DFT results

BaSn2 in R-3m by r2SCAN => mass per unit volume 5.45 g/cm³, decomposition energy (negative if stable) 63 meV atom⁻¹, cohesive energy Ec 3.49 eV atom⁻¹, N(EF) 0.11 per eV per atom
Mn14CoGe in Pm-3m by r2SCAN => bulk modulus B 84 GPa
Nb3N5 in C2/m, treated as non-magnetic by r2SCAN => calculated direct gap Eg^dir 1.66 eV
ordered Hg0.2Zn0.8Se in C2 by HSE06 => calculated direct gap Eg^dir 1.71 eV
GdY3RuI5 in P1 by r2SCAN => formation energy -1.26 eV atom⁻¹
LiAlTiO4 in Imma by AFQMC on cohesion (against r²SCAN) => auxiliary-field quantum Monte Carlo correction to the cohesive energy -0.05 eV atom⁻¹
ZnNiSb2S5 in P3m1 by r²SCAN+rVV10 => largest local moment 1.05 μB, spontaneous magnetization 0.01 T, spin polarization ratio at the Fermi energy (absolute value) 2 %, ferromagnetic stabilization energy relative to the lowest competing magnetic order -17 meV per magnetic atom
Ni3MnFe2O8 in Imma by HSE06 => formation energy -1.65 eV atom⁻¹
CsGaTe2 in C2/c by r²SCANh => mean atomic volume 42.0 A^3/atom
YSiB in P-6m2 by r2SCAN => mass per unit volume 4.69 g/cm³, cohesive energy Ec 5.71 eV atom⁻¹, N(EF) 0.16 per eV per atom
MgAlH5 in P2_1/c by r2SCAN => mass per unit volume 1.45 g/cm³, decomposition energy (negative if stable) 18 meV atom⁻¹, cohesive energy Ec 2.56 eV atom⁻¹
BaIn2Ge2As2 in R-3m by r²SCAN+rVV10 => magnetic moment 0.00 Bohr magnetons per atom
LaFe5P3 in Pnma, (102) surface by r2SCAN => surface energy per unit area 1.32 J/m^2
silver cadmium iodide (Ag2CdI4) in I-42m by HSE06 => calculated direct gap Eg^dir 2.82 eV, calculated band gap including spin-orbit coupling 2.52 eV
ZnFe2GeN4 in Pmn2_1 by r2SCAN => formation energy -0.20 eV atom⁻¹
Ba5CuC2O2 in P2/m by r2SCAN (remark: the magnetic order is undecided) => magnetic moment 0.11 Bohr magnetons per atom
ordered CaSn0.5Si0.5Te3 in P-1 by r2SCAN => calculated direct gap Eg^dir 0.78 eV
Sr5VSb4 in P1 by r2SCAN (remark: the magnetic order is undecided) => largest local moment 2.48 μB, spontaneous magnetization 0.01 T, ferromagnetic stabilization energy relative to the lowest competing magnetic order 0.0 meV per magnetic atom
Mn2IrPd2Cu in P4/mmm by r2SCAN => mean atomic volume 13.9 A^3/atom
Ca2La3Ge5 in Cmcm by r2SCAN => formation energy -0.86 eV atom⁻¹
B4 magnesium oxide by r²SCAN+U => magnetic moment 0.00 Bohr magnetons per atom
PtTiF7 in P1 by r²SCAN+rVV10 => mass per unit volume 5.32 g/cm³, decomposition energy (negative if stable) 35 meV atom⁻¹, cohesive energy Ec 4.52 eV atom⁻¹
ScAs3Se6 in R3 by r²SCAN+rVV10 => calculated Eg 1.78 eV
Mn6N in C2/m by r2SCAN => formation energy -0.21 eV atom⁻¹
ScNbOSe3 in R-3m by r²SCAN+rVV10 => calculated Eg 0.00 eV
Ti2RuCu2(112) surface in I4/mmm by LDA => surface energy per unit area 2.39 J/m^2
Rh4O3 in R-3m by r2SCAN => formation energy -0.47 eV atom⁻¹
Be8Ni9Cr13Sn2O40 in P-1 by r2SCAN => formation energy -2.12 eV atom⁻¹
LiBaSr2Sc2GaAs2O5 in I-4m2 by r2SCAN => shear elastic modulus 57 GPa, Young's modulus E 140 GPa
K36CrAg17Sb18 in P-1 by r2SCAN => mass per unit volume 3.69 g/cm³, decomposition energy (negative if stable) 10 meV atom⁻¹, cohesive energy Ec 2.28 eV atom⁻¹
Ni3PdO4 in Cmmm by r2SCAN => magnetic moment 0.00 Bohr magnetons per atom
GdTiO3 in Cmcm by r²SCAN+U => mass per unit volume 7.28 g/cm³, decomposition energy (negative if stable) 20 meV atom⁻¹